Simulation summary

compound  case  functional  remark  thermochemical threshold E_th(0 K) [eV]
the gas-phase dissociative ionization e⁻ + MoOCl4 → MoOCl3⁺ + Cl + 2 e⁻  -  PBE0-D3(BJ)//ωB97X-D3(BJ)  not checked against measurements  10.70
gas-phase dissociative ionization e⁻ + ZrCp(NH2)2 → ZrCp(NH2) + NH2⁺ + 2 e⁻  -  ωB97M-V//ωB97X-D3(BJ)  not checked against measurements  15.50
gas-phase dissociative ionization e⁻ + MoOCl(OEt) → MoCl(OEt)⁺ + O + 2 e⁻  -  r2SCAN-D4//ωB97X-D3(BJ)  not checked against measurements  14.03
e + TiOF2 → O + TiF2+ + 2e (dissociative ionization, gas phase)  -  CCSD(T)//ωB97X-D3(BJ)  not checked against measurements; some of this molecule's thresholds have a large triples correction  14.88
electron-impact ion-pair formation from gas-phase GeCl2(OH2) giving GeCl(OH2)⁺ and Cl⁻  -  PBE0-D3(BJ)//ωB97X-D3(BJ)  not checked against measurements  7.11
gas-phase dissociative ionization e⁻ + TiCp(OMe)2 → Ti(OMe)2⁺ + Cp + 2 e⁻  -  B2GP-PLYP-D3(BJ)//ωB97X-D3(BJ)  not checked against measurements  10.42
the gas-phase dissociative ionization e⁻ + FeCp(SiH3)(CO)2 → FeCp(SiH3)(CO)⁺ (rearranged) + CO + 2 e⁻  -  r2SCAN-D4//ωB97X-D3(BJ)  not checked against measurements; the double hybrid and the other functionals disagree; a ground state's spin is unsure  9.13
e + MoS2 → S + MoS+ + 2e (dissociative ionization, gas phase)  -  r2SCAN-D4//ωB97X-D3(BJ)  not checked against measurements  12.22
gas-phase DEA channel ZrCl4(NH3) + e⁻ → ZrCl4⁻ + NH3  -  B2GP-PLYP-D3(BJ)//ωB97X-D3(BJ)  not checked against measurements  -0.56
gas-phase ion-pair formation e⁻ + 4-FC6H4NH2 → C6H5FN⁺ (SMILES [NH]c1ccc(F)cc1) + H⁻ + e⁻  parent molecule: 4-fluoroaniline  r2SCAN-D4//ωB97X-D3(BJ)  not checked against measurements  10.97
gas-phase dissociative ionization e⁻ + c-C4H2F6 → C4HF6 (SMILES FC1(F)[CH]C(F)(F)C1(F)F) + H⁺ + 2 e⁻  parent molecule: 1,1,2,2,3,3-hexafluorocyclobutane  PBE0-D3(BJ)//ωB97X-D3(BJ)  -  17.89
e + GeHBr → Br + GeH+ + 2e (dissociative ionization, gas phase)  -  ωB97M-V//ωB97X-D3(BJ)  not checked against measurements  11.05
gas-phase dissociative ionization e⁻ + GaH2(SiMe3) → GaH2 + SiMe3⁺ + 2 e⁻  -  PBE0-D3(BJ)//ωB97X-D3(BJ)  not checked against measurements  9.09
the gas-phase dissociative electron attachment e⁻ + SnMe3(CH2tBu) → SnMe2(CH2tBu) + CH3⁻  -  ωB97M-V//ωB97X-D3(BJ)  not checked against measurements  2.92
gas-phase negative ion formation via e⁻ + TiF3Cl → TiF2Cl⁻ + F  -  ωB97M-V//ωB97X-D3(BJ)  not checked against measurements; a ground state's spin is unsure  3.98
the gas-phase ion-pair formation e⁻ + TeH(vinyl) → TeH⁻ + C2H3⁺ + e⁻  -  B2GP-PLYP-D3(BJ)//ωB97X-D3(BJ)  not checked against measurements  9.21